Within r2SCAN ΔSCF, a Ti atom (bonded to 1 C at 1.87 Å and 5 N at 2.11 to 2.35 Å; bonded to the added C; in the electrode's outer plane against the amorphous HfO2) at C on O's site (2.1 Å into the amorphous HfO2 from the electrode's outer plane) in a stack of pair of (001) TiN electrodes separated by amorphous HfO2 and amorphous SiO2 (stack enriched in O by 1.7 atoms/nm²) (remark: atoms' shifts narrowly missed their lab check; one small model of the interface; includes a wider rearrangement of the stack) is found to have a Ti 2p3/2 CEBE (zero at E_F, scale calibrated to one measured line) of 455.20 eV and a Ti 2p XPS chemical shift from the mean line of the electrode interior in the defect-free stack of 0.07 eV.
A Ti atom (bonded to 3 N at 1.98 to 2.09 Å, 2 O at 2.17 to 2.18 Å and 1 Cl at 2.43 Å; bonded to the added Cl; in the electrode's outer plane that the polarization points away from) at Cl on O's site (1.6 Å into the orthorhombic Hf0.5Zr0.5O2 from the electrode's outer plane that the polarization points away from) in a stack of TiN(111)/Hf0.5Zr0.5O2 (orthorhombic)/TiN(111) + 5.6 O/nm² was studied in r2SCAN ΔSCF (remark: atoms' shifts narrowly missed their lab check; one small model of the interface; the oxide has a head-to-head domain wall), where its Ti 2p3/2 CEBE (zero at E_F, scale calibrated to one measured line) equals 454.66 eV and its Ti 2p XPS chemical shift from the mean line of the electrode interior in the defect-free stack equals -0.49 eV.